Relaxed structures from a DFT study of interstitial H at the coincidence interface of tetragonal MoSi2(110) with β-Si3N4(0001)

They can include metastable forms and reference structures, such as a clean host or a free molecule. Learned potentials proposed many of the starting structures, and made any amorphous part.

A periodic cell (HMo18N32Si60), relaxed in r2SCAN with the first 23 atoms held:
111
Lattice="6.7653 3.9183 0 -6.7868 3.9183 0 -1.0811 -1.0037 25.6823" pbc="T T T"
Si 0.941 5.972 0.062
Si -1.413 4.756 0.24
Mo -3.772 3.502 0.374
Si 0.759 0.897 0.512
Mo 5.305 3.437 0.501
Si 3.086 4.744 0.546
Mo 0.748 3.453 0.586
N -0.237 2.461 22.421
N 4.633 2.502 22.407
N -4.623 2.764 22.398
Si 1.504 2.248 22.485
Si 3.913 4.116 22.478
Si 1.093 5.274 22.542
N 2.167 3.876 22.606
N -2.298 1.153 23.783
N 2.047 1.276 23.806
Si -4.085 3.576 23.821
Si -1.153 2.476 23.9
N -2.33 3.887 23.904
Si -1.728 5.633 23.895
N 0.05 5.395 23.954
Si -2.576 1.001 25.525
Si 1.743 1.267 25.553
Si -0.364 0.164 2.646
Si -4.866 2.794 2.643
Si -2.624 4.089 2.562
Mo -2.612 1.492 2.727
Mo 1.912 1.468 2.72
Si -0.366 2.778 2.698
Si 4.169 2.767 2.654
Si 1.91 4.086 2.695
Mo -0.357 5.394 2.702
Si 0.809 0.812 4.903
Si -1.467 2.12 4.942
Si 3.055 2.114 4.927
Mo -3.721 3.428 4.935
Mo 5.309 3.423 4.939
Si -1.461 4.736 4.9
Si 3.055 4.738 4.912
Si 0.776 6.032 4.915
Mo 0.791 3.423 4.951
Si -0.319 0.14 7.202
Mo -2.573 1.449 7.166
Mo 1.944 1.458 7.161
Si -4.837 2.759 7.184
Si -0.308 2.769 7.194
Si 4.203 2.767 7.18
Si -2.585 4.064 7.198
Si 1.924 4.064 7.212
Mo -0.324 5.376 7.168
Si 0.842 0.799 9.426
Si -1.419 2.106 9.426
Si 3.094 2.093 9.435
Mo -3.683 3.398 9.381
Mo 0.815 3.417 9.409
Mo 5.341 3.394 9.401
Si 3.062 4.705 9.444
Si -1.415 4.717 9.491
Si 0.803 6.013 9.554
Mo -2.581 1.388 11.536
Si -0.263 0.191 11.573
Mo 1.983 1.416 11.553
Si -2.589 4.007 11.619
Si 1.916 4.008 11.79
Mo -0.364 5.412 11.764
Si 4.135 2.726 12.036
Si -4.727 2.847 12.129
Si -0.45 2.637 12.227
N -1.789 6.321 13.654
Si -3.33 1.14 13.831
Si 1.535 2.183 13.848
H 5.451 3.294 13.87
N 2.059 3.925 13.86
Si 0.825 5.193 13.924
N -4.614 2.525 14.027
N -0.194 2.48 13.979
N -2.403 3.868 15.142
Si -1.7 5.457 15.231
N -2.397 1.12 15.307
N 1.97 1.346 15.325
Si -1.284 2.492 15.281
Si -4.144 3.653 15.296
N 0.01 5.281 15.422
Si 1.435 2.247 16.729
N -0.325 2.428 16.735
N 4.614 2.459 16.658
N -4.658 2.83 16.747
N 2.135 3.878 16.685
Si 3.891 4.08 16.686
Si 1.086 5.302 16.777
N -2.351 0.99 18.141
N -2.374 3.88 18.117
Si -1.666 5.508 18.127
N 1.922 1.392 18.166
Si -1.328 2.439 18.156
Si -4.137 3.694 18.162
N 0.097 5.329 18.201
Si 1.439 2.259 19.604
N -0.327 2.429 19.584
N 4.649 2.451 19.569
N -4.639 2.836 19.588
N 2.15 3.881 19.62
Si 3.915 4.068 19.59
Si 1.099 5.309 19.636
N -2.34 1.015 21.011
N 1.952 1.387 21.022
Si -1.299 2.449 21.033
Si -4.117 3.684 21.013
Si -1.648 5.507 21.018
N -2.355 3.88 21.059
N 0.111 5.313 21.072

A periodic cell (Mo18N32Si60), relaxed in r2SCAN with the first 23 atoms held:
110
Lattice="6.7653 3.9183 0 -6.7868 3.9183 0 -1.0811 -1.0037 25.6823" pbc="T T T"
Si 0.941 5.972 0.062
Si -1.413 4.756 0.24
Mo -3.772 3.502 0.374
Si 0.759 0.897 0.512
Mo 5.305 3.437 0.501
Si 3.086 4.744 0.546
Mo 0.748 3.453 0.586
N -0.237 2.461 22.421
N 4.633 2.502 22.407
N -4.623 2.764 22.398
Si 1.504 2.248 22.485
Si 3.913 4.116 22.478
Si 1.093 5.274 22.542
N 2.167 3.876 22.606
N -2.298 1.153 23.783
N 2.047 1.276 23.806
Si -4.085 3.576 23.821
Si -1.153 2.476 23.9
N -2.33 3.887 23.904
Si -1.728 5.633 23.895
N 0.05 5.395 23.954
Si -2.576 1.001 25.525
Si 1.743 1.267 25.553
Si -0.368 0.161 2.648
Si -4.87 2.791 2.645
Si -2.629 4.086 2.564
Mo -2.617 1.488 2.731
Mo 1.906 1.464 2.724
Si -0.369 2.775 2.699
Si 4.165 2.764 2.654
Si 1.906 4.083 2.697
Mo -0.362 5.39 2.706
Si 0.802 0.807 4.907
Si -1.474 2.114 4.946
Si 3.047 2.109 4.931
Mo -3.729 3.423 4.94
Mo 5.301 3.417 4.944
Si -1.469 4.73 4.904
Si 3.048 4.733 4.915
Si 0.768 6.026 4.919
Mo 0.783 3.419 4.956
Si -0.331 0.133 7.207
Mo -2.582 1.44 7.171
Mo 1.932 1.454 7.17
Si -4.848 2.752 7.186
Si -0.318 2.763 7.199
Si 4.192 2.76 7.184
Si -2.597 4.057 7.203
Si 1.912 4.057 7.221
Mo -0.335 5.37 7.177
Si 0.821 0.787 9.427
Si -1.434 2.102 9.424
Si 3.076 2.087 9.447
Mo -3.703 3.388 9.383
Mo 0.797 3.413 9.43
Mo 5.33 3.382 9.41
Si -1.428 4.722 9.501
Si 3.053 4.693 9.452
Si 0.795 5.998 9.553
Mo -2.587 1.404 11.534
Si -0.295 0.151 11.572
Mo 1.949 1.405 11.555
Si -2.634 4.035 11.59
Si 1.925 4.014 11.794
Mo -0.399 5.412 11.843
Si 4.132 2.705 12.133
Si -4.708 2.84 12.141
Si -0.42 2.529 12.216
N -1.725 6.11 13.53
Si -3.287 1.124 13.836
Si 1.545 2.197 13.855
N 2.079 3.93 13.856
N -4.582 2.534 14.027
N -0.188 2.538 13.966
Si 0.86 5.215 13.961
N -2.385 3.887 15.179
Si -1.659 5.501 15.165
N -2.374 1.137 15.308
N 1.973 1.354 15.322
Si -1.278 2.521 15.289
Si -4.116 3.666 15.305
N 0.039 5.28 15.437
N 4.637 2.472 16.63
Si 1.452 2.259 16.731
N -0.307 2.441 16.735
N 2.158 3.886 16.686
Si 3.918 4.086 16.679
N -4.644 2.84 16.75
Si 1.107 5.309 16.787
N -2.335 0.997 18.14
N -2.362 3.888 18.123
Si -1.655 5.517 18.105
N 1.935 1.399 18.168
Si -1.316 2.449 18.154
Si -4.123 3.701 18.164
N 0.109 5.334 18.202
Si 1.447 2.265 19.604
N -0.318 2.434 19.586
N 4.657 2.456 19.558
N -4.631 2.841 19.589
N 2.158 3.887 19.621
Si 3.924 4.073 19.584
Si 1.105 5.314 19.637
N -2.335 1.016 21.012
N 1.957 1.39 21.024
Si -1.296 2.45 21.03
Si -4.112 3.687 21.013
Si -1.646 5.511 21.01
N -2.352 3.883 21.061
N 0.113 5.316 21.072

A slab (HMo18N32Si60), relaxed in r2SCAN with the first 23 atoms held:
111
Lattice="6.7653 3.9183 0 -6.7868 3.9183 0 0 0 36.77" pbc="T T F"
N -0.237 2.461 15.292
N -4.623 2.764 15.269
Si 3.913 4.116 15.349
N -2.154 6.42 15.278
Si 1.504 2.248 15.356
Si 1.093 5.274 15.412
N 2.167 3.876 15.477
N 2.047 1.276 16.677
Si -4.085 3.576 16.692
N 4.467 5.071 16.654
Si -1.153 2.476 16.771
N -2.33 3.887 16.775
N 0.05 5.395 16.824
Si -1.728 5.633 16.766
Si 1.743 1.267 18.424
Si 4.189 4.919 18.395
Si -0.14 4.968 18.615
Si -2.494 3.752 18.793
Mo 1.912 6.416 18.927
Mo -0.333 2.449 19.139
Si 2.005 3.74 19.099
Si 6.443 3.812 19.066
Mo -2.563 6.351 19.054
H 1.862 1.442 5.466
N 2.17 3.843 6.511
Si 1.363 2.188 6.626
N -0.285 2.413 6.741
N -4.598 2.753 6.744
N -2.127 6.367 6.73
Si 3.84 3.821 6.929
Si 1.375 5.29 6.96
N 1.949 1.386 8.117
Si -1.295 2.443 8.055
Si -4.122 3.682 8.055
N -2.353 3.865 8.081
N 4.387 4.917 8.143
Si -1.63 5.48 8.058
N 0.143 5.235 8.16
Si 1.42 2.231 9.543
N -0.337 2.4 9.575
N -4.632 2.848 9.582
N 2.178 3.86 9.558
Si 3.953 4.028 9.603
Si 1.139 5.31 9.62
N -2.076 6.348 9.578
N 1.934 1.391 11.01
Si -1.306 2.435 10.999
Si -4.121 3.694 10.994
N -2.354 3.868 11.021
N 4.435 4.905 11.029
Si -1.627 5.483 11.005
N 0.138 5.299 11.051
Si 1.455 2.25 12.449
N -0.311 2.425 12.449
N -4.627 2.837 12.447
N 2.174 3.87 12.502
Si 3.937 4.056 12.463
Si 1.126 5.299 12.49
N -2.108 6.36 12.451
N 1.958 1.386 13.894
Si -1.289 2.445 13.886
Si -4.111 3.684 13.866
N -2.347 3.875 13.947
N 4.436 4.93 13.891
N 0.125 5.306 13.941
Si -1.634 5.5 13.885
Si -3.727 3.094 21.123
Si 5.298 3.088 21.207
Si -3.718 5.694 21.208
Si 0.8 5.721 21.199
Mo 0.808 0.472 21.292
Si -1.465 1.787 21.253
Si 0.806 3.094 21.254
Mo -1.461 4.4 21.274
Mo 3.049 4.416 21.296
Si 1.935 1.134 23.496
Mo -0.325 2.44 23.528
Mo 4.19 2.443 23.521
Si -2.576 3.755 23.454
Si 1.943 3.758 23.472
Si 6.46 3.753 23.468
Si -0.342 5.049 23.477
Si 4.18 5.054 23.508
Mo 1.927 6.364 23.514
Si -3.717 3.094 25.744
Si 0.805 5.713 25.746
Mo 0.813 0.484 25.767
Si -1.442 1.795 25.759
Si 3.076 1.794 25.754
Si 0.802 3.095 25.757
Si 5.319 3.091 25.753
Mo -1.455 4.403 25.764
Mo 3.061 4.402 25.769
Si 1.926 1.127 28.037
Mo -0.321 2.443 28.009
Mo 4.197 2.442 28.008
Si -2.568 3.758 28.037
Si 1.949 3.759 28.041
Si 6.467 3.758 28.039
Si -0.345 5.046 28.035
Si 4.173 5.046 28.038
Mo 1.927 6.361 28.005
Mo 0.813 0.483 30.199
Mo -1.456 4.402 30.198
Mo 3.061 4.402 30.199
Si -1.427 1.81 30.273
Si 3.091 1.81 30.272
Si -3.734 3.076 30.272
Si 0.783 3.075 30.275
Si 5.301 3.075 30.273
Si 0.821 5.728 30.269

A slab (HMo18N32Si60), relaxed in r2SCAN with the first 23 atoms held:
111
Lattice="6.7653 3.9183 0 -6.7868 3.9183 0 0 0 36.77" pbc="T T F"
N -0.237 2.461 15.292
N -4.623 2.764 15.269
Si 3.913 4.116 15.349
N -2.154 6.42 15.278
Si 1.504 2.248 15.356
Si 1.093 5.274 15.412
N 2.167 3.876 15.477
N 2.047 1.276 16.677
Si -4.085 3.576 16.692
N 4.467 5.071 16.654
Si -1.153 2.476 16.771
N -2.33 3.887 16.775
N 0.05 5.395 16.824
Si -1.728 5.633 16.766
Si 1.743 1.267 18.424
Si 4.189 4.919 18.395
Si -0.14 4.968 18.615
Si -2.494 3.752 18.793
Mo 1.912 6.416 18.927
Mo -0.333 2.449 19.139
Si 2.005 3.74 19.099
Si 6.443 3.812 19.066
Mo -2.563 6.351 19.054
H -2.297 5.802 5.918
N 2.179 3.86 6.511
N -0.284 2.465 6.699
N -4.591 2.784 6.709
Si 3.99 4.06 6.66
N -2.148 6.373 6.742
Si 1.299 2.44 6.968
Si 1.373 5.331 6.957
Si -1.293 2.42 8.049
N -2.344 3.858 8.046
N 1.996 1.411 8.143
Si -4.108 3.672 8.056
N 4.442 4.888 8.125
Si -1.622 5.445 8.121
N 0.147 5.263 8.158
N 2.171 3.868 9.535
Si 1.437 2.241 9.611
N -0.323 2.398 9.564
N -4.622 2.856 9.568
Si 3.952 4.033 9.567
Si 1.14 5.32 9.63
N -2.084 6.344 9.559
N 1.949 1.385 11.026
Si -1.304 2.429 11.002
Si -4.104 3.685 11.006
N -2.345 3.867 11.003
N 4.434 4.899 11.002
N 0.137 5.312 11.042
Si -1.629 5.483 11.016
N -0.309 2.419 12.441
N -4.621 2.832 12.44
N -2.111 6.362 12.44
Si 1.455 2.25 12.471
N 2.171 3.87 12.48
Si 3.937 4.059 12.458
Si 1.125 5.301 12.497
N 1.96 1.382 13.89
Si -1.288 2.446 13.896
Si -4.108 3.678 13.879
N -2.346 3.876 13.928
N 4.435 4.93 13.876
N 0.124 5.308 13.929
Si -1.638 5.503 13.895
Si -3.728 3.094 21.124
Si 3.069 1.777 21.21
Si 5.296 3.089 21.207
Si 0.798 5.722 21.202
Mo 0.807 0.473 21.291
Si -1.467 1.788 21.253
Si 0.805 3.095 21.255
Mo -1.461 4.401 21.275
Mo 3.047 4.416 21.296
Si 1.934 1.135 23.497
Mo -0.326 2.441 23.529
Mo 4.189 2.445 23.522
Si -2.578 3.757 23.455
Si 1.942 3.759 23.473
Si 6.459 3.754 23.468
Si -0.344 5.05 23.478
Si 4.179 5.055 23.509
Mo 1.926 6.365 23.515
Si -3.718 3.095 25.745
Si 0.804 5.715 25.747
Mo 0.812 0.486 25.767
Si -1.444 1.796 25.76
Si 3.074 1.795 25.755
Si 0.801 3.096 25.758
Si 5.318 3.093 25.753
Mo -1.457 4.404 25.764
Mo 3.06 4.403 25.769
Si 1.924 1.128 28.037
Mo -0.323 2.445 28.009
Mo 4.195 2.444 28.009
Si -2.569 3.76 28.038
Si 1.948 3.76 28.041
Si 6.466 3.759 28.04
Si -0.346 5.047 28.035
Si 4.172 5.047 28.038
Mo 1.926 6.363 28.006
Mo 0.812 0.484 30.199
Mo -1.458 4.403 30.199
Mo 3.06 4.404 30.2
Si -1.428 1.811 30.274
Si 3.09 1.811 30.273
Si -3.735 3.077 30.273
Si 0.782 3.076 30.275
Si 5.299 3.077 30.274
Si 0.82 5.73 30.27

A slab (HMo18N32Si60), relaxed in r2SCAN with the first 23 atoms held:
111
Lattice="6.7653 3.9183 0 -6.7868 3.9183 0 0 0 36.77" pbc="T T F"
N -0.237 2.461 15.292
N -4.623 2.764 15.269
Si 3.913 4.116 15.349
N -2.154 6.42 15.278
Si 1.504 2.248 15.356
Si 1.093 5.274 15.412
N 2.167 3.876 15.477
N 2.047 1.276 16.677
Si -4.085 3.576 16.692
N 4.467 5.071 16.654
Si -1.153 2.476 16.771
N -2.33 3.887 16.775
N 0.05 5.395 16.824
Si -1.728 5.633 16.766
Si 1.743 1.267 18.424
Si 4.189 4.919 18.395
Si -0.14 4.968 18.615
Si -2.494 3.752 18.793
Mo 1.912 6.416 18.927
Mo -0.333 2.449 19.139
Si 2.005 3.74 19.099
Si 6.443 3.812 19.066
Mo -2.563 6.351 19.054
N 2.169 3.866 6.499
N -0.301 2.463 6.7
N -4.592 2.794 6.7
N -2.16 6.348 6.704
Si 1.282 2.416 6.936
Si 3.868 3.821 6.937
Si 1.354 5.357 6.943
Si -1.312 2.446 8.046
Si -4.104 3.681 8.045
Si -1.639 5.479 8.049
N 1.976 1.416 8.138
N -2.352 3.868 8.074
N 4.381 4.924 8.138
N 0.143 5.256 8.147
N 2.169 3.866 9.544
Si 1.424 2.24 9.604
N -0.336 2.396 9.563
N -4.633 2.861 9.564
Si 3.951 4.033 9.605
Si 1.13 5.324 9.615
N -2.081 6.352 9.566
N 1.94 1.386 11.025
Si -1.308 2.441 11.002
Si -4.111 3.687 10.998
N -2.352 3.87 11.017
N 4.431 4.909 11.023
N 0.135 5.306 11.041
Si -1.632 5.486 11.004
N -0.31 2.424 12.444
N -4.625 2.833 12.441
N -2.109 6.363 12.444
Si 1.453 2.251 12.467
N 2.172 3.87 12.489
Si 3.936 4.058 12.466
Si 1.123 5.301 12.491
N 1.958 1.383 13.893
Si -1.289 2.447 13.892
Si -4.109 3.679 13.872
N -2.347 3.876 13.938
N 4.435 4.931 13.885
N 0.124 5.307 13.933
Si -1.637 5.502 13.889
Si -3.726 3.095 21.122
Si 3.07 1.778 21.211
Si 5.298 3.09 21.207
Si 0.8 5.723 21.2
Mo 0.809 0.474 21.288
Si -1.465 1.788 21.255
Si 0.806 3.095 21.255
Mo -1.46 4.401 21.27
Mo 3.049 4.418 21.293
Si 1.935 1.135 23.496
Mo -0.323 2.438 23.524
Mo 4.189 2.447 23.517
Si -2.575 3.757 23.455
Si 1.944 3.759 23.472
Si 6.46 3.755 23.467
Si -0.343 5.05 23.478
Si 4.18 5.054 23.509
Mo 1.927 6.366 23.51
Si -3.718 3.095 25.742
Si 0.805 5.715 25.745
Mo 0.813 0.486 25.768
Si -1.443 1.799 25.76
Si 3.078 1.793 25.756
Si 0.799 3.098 25.759
Si 5.32 3.09 25.754
Mo -1.455 4.404 25.751
Mo 3.061 4.403 25.769
Si 1.925 1.129 28.038
Mo 4.2 2.438 28.011
Mo -0.325 2.451 28.012
Si -2.578 3.754 28.034
Si 1.95 3.759 28.042
Si 6.466 3.76 28.04
Si 4.173 5.047 28.039
Si -0.335 5.053 28.032
Mo 1.927 6.363 27.997
Mo 0.813 0.485 30.2
Mo -1.457 4.403 30.247
Mo 3.06 4.403 30.2
Si -1.42 1.807 30.281
Si 3.094 1.813 30.278
Si -3.735 3.079 30.274
Si 0.779 3.074 30.282
Si 5.292 3.08 30.281
Si 0.822 5.728 30.271
H -1.451 4.4 31.997

A slab (HMo18N32Si60), relaxed in r2SCAN with the first 23 atoms held:
111
Lattice="6.7653 3.9183 0 -6.7868 3.9183 0 0 0 36.77" pbc="T T F"
N -0.237 2.461 15.292
N -4.623 2.764 15.269
Si 3.913 4.116 15.349
N -2.154 6.42 15.278
Si 1.504 2.248 15.356
Si 1.093 5.274 15.412
N 2.167 3.876 15.477
N 2.047 1.276 16.677
Si -4.085 3.576 16.692
N 4.467 5.071 16.654
Si -1.153 2.476 16.771
N -2.33 3.887 16.775
N 0.05 5.395 16.824
Si -1.728 5.633 16.766
Si 1.743 1.267 18.424
Si 4.189 4.919 18.395
Si -0.14 4.968 18.615
Si -2.494 3.752 18.793
Mo 1.912 6.416 18.927
Mo -0.333 2.449 19.139
Si 2.005 3.74 19.099
Si 6.443 3.812 19.066
Mo -2.563 6.351 19.054
H -4.704 3.609 5.607
N 2.21 3.489 6.452
N -4.81 4.098 6.479
Si 0.597 4.175 6.695
N -2.031 6.333 6.688
Si 1.544 1.818 6.858
N -0.062 2.519 6.856
Si 3.83 3.702 6.942
N -2.302 3.834 8.008
Si -1.284 2.412 8.106
Si -4.053 3.844 8.081
N 4.366 4.917 8.069
N 0.164 5.127 8.105
Si -1.579 5.487 8.051
N 2.12 1.489 8.42
N -4.618 2.87 9.465
Si 1.167 5.324 9.53
N -2.021 6.376 9.547
N -0.33 2.384 9.597
N 2.203 3.903 9.579
Si 3.965 4.044 9.596
Si 1.443 2.311 9.706
Si -1.314 2.45 11.027
Si -4.118 3.705 10.973
N -2.351 3.887 10.979
N 4.44 4.917 11.016
N 0.17 5.32 10.991
Si -1.595 5.499 10.993
N 1.932 1.395 11.088
N -4.613 2.833 12.411
N -2.09 6.369 12.43
Si 1.45 2.253 12.509
N -0.315 2.443 12.458
N 2.176 3.868 12.495
Si 3.94 4.057 12.464
Si 1.131 5.302 12.468
N 1.956 1.375 13.908
Si -1.294 2.453 13.905
Si -4.109 3.674 13.868
N -2.349 3.881 13.925
N 4.435 4.933 13.88
N 0.131 5.312 13.915
Si -1.631 5.508 13.888
Si -3.728 3.095 21.124
Si 3.069 1.777 21.21
Si 5.296 3.09 21.207
Si 0.798 5.723 21.202
Mo 0.807 0.474 21.291
Si -1.467 1.789 21.253
Si 0.805 3.096 21.255
Mo -1.462 4.401 21.275
Mo 3.047 4.417 21.296
Si 1.933 1.136 23.497
Mo -0.327 2.442 23.529
Mo 4.189 2.446 23.522
Si -2.578 3.758 23.455
Si 1.942 3.76 23.473
Si 6.458 3.755 23.468
Si -0.344 5.051 23.478
Si 4.178 5.056 23.509
Mo 1.925 6.366 23.515
Si -3.719 3.096 25.745
Si 0.803 5.716 25.747
Mo 0.811 0.487 25.767
Si -1.444 1.797 25.76
Si 3.074 1.796 25.755
Si 0.8 3.097 25.758
Si 5.318 3.094 25.753
Mo -1.457 4.405 25.764
Mo 3.059 4.404 25.769
Si 1.924 1.13 28.037
Mo -0.323 2.446 28.009
Mo 4.195 2.445 28.009
Si -2.57 3.761 28.038
Si 1.948 3.761 28.041
Si 6.465 3.761 28.04
Si -0.346 5.049 28.035
Si 4.171 5.049 28.039
Mo 1.925 6.364 28.006
Mo 0.812 0.486 30.199
Mo -1.458 4.405 30.199
Mo 3.059 4.405 30.2
Si -1.429 1.813 30.274
Si 3.089 1.813 30.273
Si -3.736 3.079 30.273
Si 0.781 3.078 30.275
Si 5.299 3.078 30.274
Si 0.819 5.731 30.27

A slab (Mo18N32Si60), relaxed in r2SCAN with the first 23 atoms held:
110
Lattice="6.7653 3.9183 0 -6.7868 3.9183 0 0 0 36.77" pbc="T T F"
N -0.237 2.461 15.292
N -4.623 2.764 15.269
Si 3.913 4.116 15.349
N -2.154 6.42 15.278
Si 1.504 2.248 15.356
Si 1.093 5.274 15.412
N 2.167 3.876 15.477
N 2.047 1.276 16.677
Si -4.085 3.576 16.692
N 4.467 5.071 16.654
Si -1.153 2.476 16.771
N -2.33 3.887 16.775
N 0.05 5.395 16.824
Si -1.728 5.633 16.766
Si 1.743 1.267 18.424
Si 4.189 4.919 18.395
Si -0.14 4.968 18.615
Si -2.494 3.752 18.793
Mo 1.912 6.416 18.927
Mo -0.333 2.449 19.139
Si 2.005 3.74 19.099
Si 6.443 3.812 19.066
Mo -2.563 6.351 19.054
N 2.251 3.51 6.406
N -4.861 3.924 6.47
N -2 6.322 6.679
Si 1.536 1.591 6.829
N -0.023 2.505 6.905
Si 3.866 3.693 6.904
Si 0.796 3.991 7.062
Si -4.084 3.82 8.01
N -2.298 3.815 8.022
Si -1.611 5.462 8.04
Si -1.304 2.394 8.121
N 4.38 4.894 8.065
N 0.169 5.14 8.114
N 2.191 1.516 8.421
N -4.616 2.879 9.476
N -2.014 6.369 9.548
N -0.325 2.364 9.603
N 2.185 3.912 9.555
Si 3.969 4.032 9.582
Si 1.176 5.358 9.558
Si 1.458 2.29 9.693
Si -1.312 2.442 11.026
Si -4.111 3.707 10.962
N -2.344 3.882 10.991
N 4.433 4.909 11.01
N 0.168 5.323 11.002
Si -1.598 5.495 10.992
N 1.942 1.397 11.094
N -4.611 2.836 12.413
N -2.091 6.367 12.433
Si 1.45 2.252 12.506
N -0.315 2.436 12.461
N 2.174 3.869 12.495
Si 3.938 4.055 12.46
Si 1.134 5.306 12.47
N 1.957 1.377 13.912
Si -1.296 2.451 13.901
Si -4.109 3.675 13.863
N -2.349 3.881 13.934
N 4.433 4.931 13.882
N 0.131 5.312 13.92
Si -1.63 5.506 13.884
Si -3.727 3.094 21.123
Si 5.297 3.089 21.207
Si -3.718 5.695 21.209
Si 0.799 5.722 21.201
Mo 0.808 0.473 21.291
Si -1.466 1.788 21.253
Si 0.806 3.095 21.255
Mo -1.461 4.4 21.274
Mo 3.048 4.416 21.296
Si 1.935 1.135 23.497
Mo -0.325 2.44 23.528
Mo 4.19 2.444 23.522
Si -2.577 3.757 23.455
Si 1.943 3.759 23.473
Si 6.459 3.754 23.468
Si -0.343 5.05 23.478
Si 4.18 5.055 23.509
Mo 1.927 6.365 23.515
Si -3.717 3.095 25.745
Si 0.805 5.714 25.747
Mo 0.813 0.485 25.767
Si -1.443 1.796 25.76
Si 3.075 1.794 25.755
Si 0.802 3.095 25.758
Si 5.319 3.092 25.753
Mo -1.456 4.404 25.764
Mo 3.061 4.403 25.769
Si 1.925 1.128 28.037
Mo -0.322 2.444 28.009
Mo 4.196 2.443 28.008
Si -2.568 3.759 28.037
Si 1.949 3.76 28.041
Si 6.467 3.759 28.039
Si -0.345 5.047 28.035
Si 4.173 5.047 28.038
Mo 1.926 6.362 28.006
Mo 0.813 0.484 30.199
Mo -1.457 4.403 30.199
Mo 3.061 4.403 30.2
Si -1.427 1.811 30.274
Si 3.091 1.811 30.273
Si -3.734 3.077 30.272
Si 0.783 3.076 30.275
Si 5.3 3.076 30.274
Si 0.821 5.729 30.27
